With hybrid DFT (HSE06), we obtain for In<sub>Hf</sub> in HfO<sub>2</sub> in Pca2<sub>1</sub> (charge 0, spin 1/2, about C1 symmetry, nucleus: Hf with 7 O at 2.04 to 2.22 Å, 2.04 Å from the atom with the most spin) (remark: a lower, rearranged state exists; the electron may be partly the host's own; the isotropic part lacks core polarization) an A<sub>iso</sub>(¹⁷⁷Hf) of -24.9 MHz and a ¹⁷⁷Hf dipolar HFC A<sub>dip</sub> (A∥ = A<sub>iso</sub> + 2A_dip) of 0.69 MHz.

With r2SCAN on HSE06 geometries, we obtain for Ni<sub>Hf</sub> in HfSiO<sub>4</sub> in I4<sub>1</sub>/amd (charge 0, spin 1, about C1 symmetry, nucleus: Hf with 8 O at 2.08 to 2.29 Å, 3.28 Å from the atom with the most spin) (remark: hardly checked against measurements for such a metal; the isotropic part lacks core polarization) an A<sub>iso</sub>(¹⁷⁷Hf) of -1.90 MHz and a ¹⁷⁷Hf dipolar HFC A<sub>dip</sub> (A∥ = A<sub>iso</sub> + 2A_dip) of 0.08 MHz.

With hybrid DFT (HSE06), we obtain for the Y<sub>Zr</sub>–V<sub>O</sub> pair in HfZrO<sub>4</sub> in Pc (polar orthorhombic phase, Hf and Zr in alternate (001) planes, charge 0, spin 1/2, on the O site with 1 Hf and 2 Zr at a mean 2.11 Å, about C1 symmetry, nucleus: Hf with 7 O at 2.04 to 2.27 Å, 3.52 Å from the atom with the most spin) (remark: the isotropic part lacks core polarization) an A<sub>iso</sub>(¹⁷⁷Hf) of 18.8 MHz and a ¹⁷⁷Hf dipolar HFC A<sub>dip</sub> (A∥ = A<sub>iso</sub> + 2A_dip) of 0.60 MHz.

Calculations on Hf on Al's site next to N on O's site in θ-Al2O3 in C2/m (charge -1, spin 1/2, on the Al site with 6 O at a mean 1.93 Å and the O site with 4 Al at a mean 1.93 Å, about Cs symmetry, nucleus: Hf with 1 N at 2.02 Å and 5 O at 2.04 to 2.29 Å, part of the defect and with the most spin) with r2SCAN on HSE06 geometries (remark: hardly checked against measurements for such a metal; the orbital term is left out, and may be large; the isotropic part lacks core polarization) yield an A<sub>iso</sub>(¹⁷⁷Hf) of 200 MHz and a ¹⁷⁷Hf dipolar HFC A<sub>dip</sub> (A∥ = A<sub>iso</sub> + 2A_dip) of 7.96 MHz.

With DD-PBE0 on HSE06 geometries, we obtain for the Hf<sub>Ga</sub>–Li<sub>Ga</sub> pair in monoclinic Ga<sub>2</sub>O<sub>3</sub> (charge 0, spin 1/2, on the Ga site with 6 O at a mean 2.00 Å and the Ga site with 6 O at a mean 2.00 Å, about C1 symmetry, nucleus: Hf with 6 O at 1.93 to 2.23 Å, part of the defect, 4.73 Å from the atom with the most spin) (remark: the isotropic part lacks core polarization) an A<sub>iso</sub>(¹⁷⁷Hf) of -0.12 MHz and a ¹⁷⁷Hf dipolar HFC A<sub>dip</sub> (A∥ = A<sub>iso</sub> + 2A_dip) of 0.03 MHz.